Within PBEsol, intermetallic Nb₂Co₄Al₃ in No. 164 is found to have a lowest Γ-point phonon frequency excluding acoustic modes (imaginary reported as negative) of 79.28 cm^-1.
Within SevenNet-l3i5+D3(BJ) (machine-learned potential), C₁₄Cl₈S₂ in No. 14 (remark: without LO-TO splitting) is found to have a highest optical phonon frequency at Γ of 1530 cm^-1.
PtIrNi in P3m1 was studied in AM05, where its calculated bandgap energy equals 0.0 eV.
Cs4RbCuSb2 in R-3m was studied in r2SCAN, where its hole eff. mass (directional harmonic avg.) equals 1.038 mₑ.
the copper titanium tungsten selenide Cu₆TiWSe₈ in No. 216 was studied in r2SCAN, where its volumetric mass density equals 5.927 g/cc, its mean nearest-neighbour distance equals 2.409 Å, its cell parameter a equals 11.17 Å and its average nearest-neighbor distance at the 4-coordinate Ti site equals 2.430 Å.
Mo₂As₂P in No. 44 (Imm2-ordered, unlike-pair fraction 30%) was studied in r2SCAN, where its DOS within ~0.4 eV of EF equals 0.247 states/eV per atom.
intermetallic Ni₄Au₃ in No. 139 was studied in PBEsol, where its calculated bandgap energy equals 0.0 eV.
Within r2SCAN+SOC, molybdenum mononitride in No. 194 (+3% [0001]/[112̄0] shear strain) is found to have a DOS within ~0.2 eV of EF of 0.363 states/eV per atom, an elastic strain energy of 6.483 meV per atom and a shear stress component of 6.957 GPa.
SrZnBiF in P4/nmm (+1% biaxial strain in the (001) plane) was studied in N12, where its elastic strain energy equals 0.941 meV per atom and its avg. in-plane stress (+ = tension) equals 0.800 GPa.
Within MACE-MPA-0 (machine-learned potential), Mn₅SeTe₄ in No. 119 (remark: not the ground state) is found to have a lowest Γ-point phonon frequency excluding acoustic modes (imaginary reported as negative) of 33.77 cm^-1.
Within PBEsol, intermetallic Ni₃CuIn₂ in No. 156 is found to have a ΔHf of 0.2 eV per atom.
magnesium cyanamide in No. 166 (-2% uniaxial strain parallel to [0001]) was studied in r2SCAN+rVV10, where its effective mass of electrons equals 0.96 mₑ.